rutile TiO2, (100) film strained 50% of the way to the lattice of IrO2, space group Pnn2 | GGA-PBEsol (remark: not checked against measurements; functionals give different space groups) | total-energy difference (strained minus stress-free cell) 39.0 meV per formula unit | avg. in-plane stress (tensile +, compressive −) 4.5 GPa | in-plane strain ε∥ applied via the basal lattice parameter (> 0 for tension) -1.31 % | in-plane strain imposed via lattice parameter c (positive = tensile) 3.66 %
amorphous oxide with a metal composition of In:Ga:Zn = 5:1:6, In atom (neighbours O at 2.07, 2.14, 2.19, 2.21, 2.22 and 2.42 Å; nearest metal Zn at 2.93 Å; 5.64 Å from the defect) at an O vacancy (charge +1; the missing O was bonded to 2 In and 2 Zn; nearest metals In at 2.0 Å, Zn at 2.1 Å, In at 2.2 Å, Zn at 2.6 Å and Ga at 3.6 Å) | HSE06 on r²SCAN geometries (remark: a learned potential made the glass; this form is never the stable one in HSE06) | s-projected atomic spin population (PAW sphere) 0.001 electrons | p-orbital spin population in the atom's PAW sphere 0.001 electrons | spin-up minus spin-down d occupation in the atom's PAW sphere 0.001 electrons
amorphous In-Ga-Zn oxide (In:Ga:Zn = 1:2:1), In atom (bonded to 5 O; 3.75 Å from the defect) at an O vacancy (charge +2; the missing O was bonded to 1 In and 2 Ga; nearest metals In at 1.8 Å, Ga at 1.9 Å, Ga at 2.2 Å, Ga at 3.5 Å and Zn at 3.7 Å) | r²SCAN (remark: not checked against measurements; a learned potential made the glass; includes a lasting rearrangement of the glass; without the cell's charged background, about 0.2 eV higher per unit of positive charge; with the core hole its sign may differ) | initial-state indium 1s core-electron binding energy minus its mean value in the film without defects 0.11 eV | initial-state contribution to the In 1s binding energy shift, referenced to the same atom with no defect present 0.08 eV
InGaZnO4 quenched into the amorphous state at 270 K ps⁻¹, In atom (bonded to 5 O at 2.02 to 2.37 Å), non-defective cell, melt-quench realization 8 | HSE06 on r²SCAN geometries (remark: such values missed their lab check, which had only other elements; a learned potential made the glass) | ¹¹⁵In NQCC (C_Q) -165 MHz
a parallel bilayer of SnS2 on ZrS2 in AbC BcA stacking, sites lettered from the bottom, anions in capitals, strained to a common lattice | rev-vdW-DF2 (remark: not checked against measurements) | valence band maximum with respect to the top-surface vacuum level -6.676 eV | E_CBM − E_vac (top side) -5.638 eV
surface-hydroxylated m-HfO2(-111) (2.3 OH_t and 2.3 OH_br per nm²), C atom (in C2H3O2; bonded to 3 H and C) of reacted acetic acid (split into C2H3O2 (on Hf) and H (on O)), 0.76 nm⁻² coverage | r²SCAN+rVV10 (remark: other products may be lower) | length of the C–H bond 1.09 Å | r(C-C) 1.50 Å | z coordinate relative to the highest non-hydrogen atom of the slab without adsorbate 2.2 Å
a single Mo adatom on W(110) with Mg in a quarter of its top layer | r²SCAN+rVV10 (remark: the added element's arrangement is assumed) | shortest adatom–W bond length at the global-minimum site 2.48 Å | adatom z coordinate at its ground-state site, with the clean surface's topmost atom at z = 0 1.13 Å | Bader charge at the most stable site -0.41 e | adatom local spin magnetic moment, magnitude, by Hirshfeld analysis at the energetically most favorable site 0.00 μ_B
N_O in a-Ga2O3, 0 charge state, N coordinated to three Ga atoms at 1.90, 1.95 and 2.00 Å | r²SCAN (remark: a learned potential made the glass) | net atomic charge of that N from Bader analysis -1.18 e
diamond cubic Si in Fd-3m, Zn on Si's site next to interstitial H, charge 0, spin 1/2, about C1 symmetry, nucleus: Si with 3 Si at 2.32 to 2.36 Å and 1 Zn at 2.37 Å, 4.0 Å from the atom with the most spin | r²SCAN on HSE06 geometries (remark: probably depends on the cell's size) | N↑ − N↓ in the atom's Voronoi cell 0.104 electrons
hafnium in #194, migration of the nitrogen interstitial, along the fastest axis, almost isotropic, NH3 and H2 partial pressures of 1 bar each, dilute-solution approximation, compound formation neglected | RPBE + harmonic transition-state theory on rescaled r²SCAN geometries and vibrations (remark: the same calculation in r2SCAN missed its lab check on diffusivities; beyond the dilute limit, so only a formal value) | log10 permeability in atoms/(m·s) at 100 °C 29.6 | log10 permeability in atoms/(m·s) at 400 °C 27.1 | log10 permeability in atoms/(m·s) at 800 °C 26.1
gaseous Si2H5(NiPr2), name: (diisopropylamino)disilane | r²SCAN-D4//ωB97X-D3(BJ) (remark: this method's mean absolute error is over its lab check's limit) | vertical IP 7.46 eV
Pd (110) surface, no adsorbates, cell area 0.86 nm² | rev-vdW-DF2//r²SCAN+rVV10 (remark: its electronic state is in doubt; r2SCAN+rVV10's magnetism here may be an artefact) | Φ 5.04 eV
hafnium nitride in #225, hafnium vacancy migration, self-diffusion, chemical potentials bounded by the elemental phases or spontaneous vacancy formation, competing compounds not considered | r²SCAN (remark: this method missed its lab check; diffusion in real samples may be far faster) | Q with thermal equilibrium vacancies (Hf-rich limit) 5.63 eV | Q with thermal equilibrium vacancies (N-rich limit) 4.74 eV
gas-phase reaction Bi(tBu)3 → Bi(tBu)2 + tBu | a collision-limit estimate on r²SCAN-D4//PBE0-D3(BJ) (remark: not checked against measurements) | log10 of the upper limit to the high-pressure-limit rate constant (s⁻¹) at 200 °C 5.8 | log10 of the upper limit to the high-pressure-limit rate constant (s⁻¹) at 300 °C 8.5 | log10 of the upper limit to the high-pressure-limit rate constant (s⁻¹) at 400 °C 10.3
amorphous oxide with a metal composition of In:Ga:Zn = 1:4:1, O atom (bonded to 1 In and 3 Ga; to 1 In and 2 Ga without the defect; 2.70 Å from the defect) at an O vacancy (charge +2; the missing O was bonded to 1 In and 2 Ga; nearest metals Ga at 2.1 Å, Ga at 2.3 Å, Ga at 2.5 Å, In at 2.9 Å and Ga at 2.9 Å) | LAK on r²SCAN geometries (remark: such values missed their lab check; a learned potential made the glass) | ¹⁷O quadrupolar coupling constant C_Q 4.25 MHz
clean (100) surface of TiN, ethanol adsorbed, supercell area of 1.16 nm² | optB88-vdW//r²SCAN+rVV10 (remark: not checked against measurements) | molecular adsorption energy, E(surface + molecule) − E(surface) − E(molecule) -0.86 eV
intermediate 1 for H3PO4-assisted Si-N hydrolysis of Si(NH2)(OH)2-NHSiH3 (Si3N4 cluster model) in water, 3 further explicit waters, etchant at 1 mol/L, associative path; at this point: adduct | B3LYP-D4/C-PCM | Si(central)–N(leaving) bond length 1.722 Å
shorted capacitor of wurtzite Al0.67Sc0.33N (0001) on Ti-ended TiN(111) and under Ru(0001), 8 cation planes thick, ordered alloy with zigzag chains of the rarer cation, rock-salt TiN and hcp Ru strained to fit the film, abrupt single-domain model, at the bottom electrode | PBEsol with a finer k-mesh on r²SCAN+rVV10 geometries (remark: the same calculation in r2SCAN+rVV10 missed its lab check; the bottom electrode is strained by up to 5.6%; includes any change in the interface's bonding) | electron barrier change ΔΦn upon polarization switching (away from the electrode minus toward it) -0.94 eV
bare Ru(0001) slab, methoxo(methyl)bis(methylcyclopentadienyl)hafnium adsorbed on a full inhibitor layer of butanethiol (bound by BuSH → C4H9S* + ½ H2; 5.7 per nm²), less one molecule per cell,, supercell area of 1.57 nm² | r²SCAN+rVV10 | shortest H···H distance between the molecule and an inhibitor 2.20 Å | Δz of the precursor's Hf from the undisturbed layer's top heavy atom, positive above it 2.4 Å | net Bader charge on the adsorbed molecule 0.01 e
Mo_2/TiO2(110) (rutile, clean surface), best structure from the search, no reaction with the substrate | rev-vdW-DF2 (remark: the same calculation in r2SCAN+rVV10 missed its lab check; depends on the slab's thickness) | per-atom dissociation energy of the supported cluster into isolated adatoms 0.91 eV | ΔE for detaching one adatom to infinite separation on the surface 1.82 eV | formation energy per atom with respect to bulk metal 2.81 eV | cluster binding energy per atom with respect to atoms in vacuum (> 0 if bound) 3.95 eV
HCHO adsorbed on Mo(110) | rev-vdW-DF2 | ΔZPVE on adsorption 0.04 eV | total net Bader charge summed over the adsorbate atoms -0.99 e | Δφ on adsorption at 1.12 nm² per adsorbate -0.18 eV | top harmonic vibrational frequency of the adsorbed species 2937 cm^-1
gas-phase dissociative electron attachment e⁻ + Ta(NtBu)F → Ta(NtBu)⁻ + F | PBE0-D3(BJ)//ωB97X-D3(BJ) (remark: not checked against measurements) | thermochemical threshold at 0 K 5.57 eV
NH adsorbed on Si0.5Ge0.5(100)-(2×1), with one H on each dimer atom, coverage 0.82 per nm², reacted: NH2 (with H from the surface, on Si) | rev-vdW-DF2//r²SCAN+rVV10 (remark: not checked against measurements; one random arrangement of the alloy; other products may be lower) | ΔE_ads, reactive, from the gas phase (exothermic < 0) -4.85 eV
bare Cu(111), Hf(NO3)4 adsorbed on a full inhibitor layer of acetic acid (bound by AcOH → C2H3O2* + ½ H2; 6.7 per nm²), less one molecule per cell,, 1.48 nm² cell | transition-state theory on rev-vdW-DF2//r²SCAN+rVV10 (remark: not checked against measurements; with estimated vibrations) | activation energy of non-dissociative desorption at 250 °C (Arrhenius) 0.51 eV | common logarithm of k_des in s⁻¹ for the molecularly adsorbed species leaving intact at 150 °C 11.5 | common logarithm of k_des in s⁻¹ for the molecularly adsorbed species leaving intact at 250 °C 12.7
AlMe3 on Cl-terminated Ge(100)-(2×1) with one Cl per dimer atom, molecular adsorption, coverage 0.78 nm⁻² | ωB97M-V//r²SCAN+rVV10 (remark: not checked against measurements; at best metastable, as a reacted form is lower in r2SCAN+rVV10) | E(adsorbate/surface) − E(surface) − ½E(Al2Me6) 0.07 eV
(La, Nb)-codoped t-HfO2 (P42/nmc) with dopants on 6.25% and 6.25% of cation sites, respectively, film constrained in plane to the (001) net of the polar phase, biaxially strained by -2%, own lowest-energy orientation, alloy modeled by one Hf28La2Nb2O64 SQS | r²SCAN (remark: not checked against measurements; the tetragonal cell is distorted, and is tetragonal only on average) | smallest of the three pseudocubic lattice parameters 4.969 Å | middle pseudocubic lattice parameter 5.171 Å | longest pseudocubic lattice parameter 5.332 Å
the reaction C6H6* + O* → cyclo[CCHCHCHCHCH]* + OH* on Ir(111) | optB88-vdW//rev-vdW-DF2 (remark: not checked against measurements) | ΔE of reaction with adsorbates at infinite separation 0.87 eV
high-angle Σ5 (310)[001] symmetric tilt GB of fcc Al | RPBE (remark: the same calculation in r2SCAN missed its lab check) | GB energy 0.465 J/m²
β-Si3N4(0001) with 6.0 OH/nm² and 6.0 NH/nm², reaction O-H* + Ru(EtCp)(dmpd) → O-Ru(EtCp)* + Hdmpd (Ru(EtCp)(dmpd) = (2,4-dimethylpentadienyl)(ethylcyclopentadienyl)ruthenium), in-plane cell area 1.50 nm², pressure of the gas 10 Pa | transition-state theory on ωB97M-V//r²SCAN+rVV10 (remark: r2SCAN+rVV10 missed its lab check on sticking probabilities; the slab has a lower form) | log10 of the site-normalized net reaction rate in s⁻¹ at 150 °C, with competing channels neglected -8.1 | log10 of the site-normalized net reaction rate in s⁻¹ at 250 °C, with competing channels neglected -5.4 | log10 of the site-normalized net reaction rate in s⁻¹ at 350 °C, with competing channels neglected -3.9 | log10 of the site-normalized net reaction rate in s⁻¹ at 450 °C, with competing channels neglected -3.3
wurtzite-type GaN with lanthanum substituted on 16.7% of the cation sites, (0001) film, in-plane biaxial strain -2%, a single quasi-random Ga40La8N48 configuration | GGA-PBEsol (remark: not checked against measurements) | ε⊥^S (static, E ⊥ c) 13.09 | c-axis static dielectric constant, strain-clamped 15.02
reaction Mo(CH3NCH2)* → Mo* + CH3NCH2* on Mo/N-terminated β-Mo2N(001) | RPBE//rev-vdW-DF2 (remark: this method puts whole depositions too far uphill) | ΔE of reaction with adsorbates at infinite separation 0.14 eV
gas-phase dissociation AlMe2(nPr)⁺ → AlMe2⁺ + nPr | ωB97M-V//ωB97X-D3(BJ) (remark: not checked against measurements) | E_diss at 0 K 1.16 eV